CuGa$_2$O$_6$P [C2/c] was studied in an optimally tuned hybrid (PBE-based, with a spin-orbit correction), where its min. direct gap minus E$_g$ (optimally tuned hybrid DFT) equals 0.00 eV.
CsSi [C2/c] was studied in an optimally tuned hybrid (PBE-based, with a spin-orbit correction), where its min. direct gap minus E$_g$ (optimally tuned hybrid DFT) equals 0.02 eV.
Within an optimally tuned hybrid (PBE-based, with a spin-orbit correction), PaCu$_2$RbS$_4$ [Cmcm] is found to have a min. direct gap minus E$_g$ (optimally tuned hybrid DFT) of 0.23 eV.
Within an optimally tuned hybrid (PBE-based, with a spin-orbit correction), Hf$_3$O$_3$N$_2$ [Cmc2$_1$] is found to have a min. direct gap minus E$_g$ (optimally tuned hybrid DFT) of 0.02 eV.
Al$_2$LiO$_2$N [Cmc2$_1$] was studied in an optimally tuned hybrid (PBE-based), where its min. direct gap minus E$_g$ (optimally tuned hybrid DFT) equals 0.00 eV, its tuned short-range Fock exchange fraction α equals 31.4 % and its Wannier spread Ω of the orbital used for tuning equals 1.24 Å².
Na2Pb2TeSe2 [R-3m] was studied in an optimally tuned hybrid (PBE-based, with a spin-orbit correction), where its min. direct gap minus E$_g$ (optimally tuned hybrid DFT) equals 0.00 eV.
H$_8$Si$_9$C$_4$O$_{15}$F$_6$ [P1] was studied in an optimally tuned hybrid (PBE-based), where its min. direct gap minus E$_g$ (optimally tuned hybrid DFT) equals 0.00 eV, its tuned short-range Fock exchange fraction α equals 43.2 % and its Wannier spread Ω of the orbital used for tuning equals 1.92 Å².
Within an optimally tuned hybrid (PBE-based, with a spin-orbit correction), ScHBr$_2$ [P6$_3$/mmc] is found to have a min. direct gap minus E$_g$ (optimally tuned hybrid DFT) of 0.13 eV.